Compound	Space group	Case	Functional	Result
Hg4Se3S	P-1, no. 2	-	HSE06+D3(BJ)	strong-absorption onset (α = 10 μm⁻¹) 3.130 eV; optical constant n at 589 nm 3.052; extinction coefficient at 589 nm 0.002; optical constant n at 193 nm 1.456; extinction coefficient at 193 nm 2.166
lutetium iron oxide (Lu3FeO6)	Cmc2_1, no. 36	-	r2SCAN	strong-absorption onset (α = 10 μm⁻¹) 3.379 eV; reflectance R at λ = 589 nm 14.49 %; optical constant n at 589 nm 2.229; extinction coefficient at 589 nm 0.000; optical constant n at 193 nm 2.332; extinction coefficient at 193 nm 0.657
Co2CrGaO6	R3	+1.6% biaxial strain in the (0001) plane, other dimensions held	PBEsol	strong-absorption onset (α = 10 μm⁻¹) 0.673 eV; reflectance R at λ = 589 nm 39.24 %; optical constant n at 589 nm 1.958; extinction coefficient at 589 nm 2.035; optical constant n at 193 nm 1.744; extinction coefficient at 193 nm 1.594
BeHg3SeTe3	Amm2, no. 38	-	TASK	strong-absorption onset (α = 10 μm⁻¹) 1.992 eV; reflectance R at λ = 589 nm 32.26 %; optical constant n at 589 nm 3.513; extinction coefficient at 589 nm 0.615; optical constant n at 193 nm 2.090; extinction coefficient at 193 nm 1.530
thorium rhodium arsenide (ThRhAs)	F-43m, no. 216	-	M06-HF	strong-absorption onset (α = 10 μm⁻¹) 5.619 eV; reflectance R at λ = 589 nm 24.55 %; optical constant n at 589 nm 2.964; extinction coefficient at 589 nm 0.000; optical constant n at 193 nm 5.017; extinction coefficient at 193 nm 2.770
cesium rubidium lanthanum oxide (CsRbLa2O4)	P-6m2, no. 187	[1-100] axis strained uniaxially by -3%	DD-RSH-CAM	strong-absorption onset (α = 10 μm⁻¹) 6.653 eV; reflectance R at λ = 589 nm 8.730 %; optical constant n at 589 nm 1.839; extinction coefficient at 589 nm 0.000; optical constant n at 193 nm 2.264; extinction coefficient at 193 nm 0.100
TaVP2O10	P4mm, no. 99	under 6 GPa pressure	r2SCAN	strong-absorption onset (α = 10 μm⁻¹) 2.479 eV; reflectance R at λ = 589 nm 18.34 %; optical constant n at 589 nm 2.495; extinction coefficient at 589 nm 0.080; optical constant n at 193 nm 1.847; extinction coefficient at 193 nm 1.201
IrSbTe	Pmn21	-	LAK	strong-absorption onset (α = 10 μm⁻¹) 1.727 eV; reflectance R at λ = 589 nm 48.42 %; optical constant n at 589 nm 5.081; extinction coefficient at 589 nm 1.558; optical constant n at 193 nm 1.584; extinction coefficient at 193 nm 2.378
BaPbCu2Se2F2	P4mm, no. 99	-	MS-PBEl	strong-absorption onset (α = 10 μm⁻¹) 1.662 eV; reflectance R at λ = 589 nm 25.55 %; optical constant n at 589 nm 2.880; extinction coefficient at 589 nm 0.648; optical constant n at 193 nm 2.161; extinction coefficient at 193 nm 1.876
Ca3Ga3Sn2VO14	P321, no. 150	using the Ca3Al3Sn2VO14 cell parameters	DD-r²SCANH	strong-absorption onset (α = 10 μm⁻¹) 4.398 eV; reflectance R at λ = 589 nm 10.48 %; optical constant n at 589 nm 1.957; optical constant n at 193 nm 2.158; extinction coefficient at 193 nm 0.440
K2HfHF5	Amm2, no. 38	under 4 GPa pressure	B3PW91	strong-absorption onset (α = 10 μm⁻¹) 7.331 eV; reflectance R at λ = 589 nm 5.031 %; optical constant n at 589 nm 1.578; extinction coefficient at 589 nm 0.000; optical constant n at 193 nm 1.769; extinction coefficient at 193 nm 0.000
Cd2MgSe2Te	P3m1, no. 156	-	PBEsol	strong-absorption onset (α = 10 μm⁻¹) 2.437 eV; reflectance R at λ = 589 nm 24.36 %; optical constant n at 589 nm 2.901; extinction coefficient at 589 nm 0.350; optical constant n at 193 nm 1.988; extinction coefficient at 193 nm 1.987
Ga2Al2NAs3	P-4m2, no. 115	(001) biaxial strain, ε = +0.75%	HSE06	strong-absorption onset (α = 10 μm⁻¹) 2.180 eV; reflectance R at λ = 589 nm 30.86 %; optical constant n at 589 nm 3.455; extinction coefficient at 589 nm 0.372; optical constant n at 193 nm 1.972; extinction coefficient at 193 nm 2.943
AgGa2PSe2	I-4m2, no. 119	-	r2SCAN	strong-absorption onset (α = 10 μm⁻¹) 2.434 eV; reflectance R at λ = 589 nm 26.81 %; optical constant n at 589 nm 3.104; extinction coefficient at 589 nm 0.346; optical constant n at 193 nm 2.118; extinction coefficient at 193 nm 2.190
K2Al2Se3S	Pm, no. 6	using the Rb2Al2Se3S cell parameters	mBEEF	strong-absorption onset (α = 10 μm⁻¹) 4.467 eV; reflectance R at λ = 589 nm 10.50 %; optical constant n at 589 nm 1.959; extinction coefficient at 589 nm 0.000; optical constant n at 193 nm 2.575; extinction coefficient at 193 nm 1.338
Pb2Li2STeF2	P4mm	on the lattice of Ba2Li2STeF2	HSE06	strong-absorption onset (α = 10 μm⁻¹) 3.106 eV; reflectance R at λ = 589 nm 22.16 %; optical constant n at 589 nm 2.778; extinction coefficient at 589 nm 0.011; optical constant n at 193 nm 1.550; extinction coefficient at 193 nm 1.204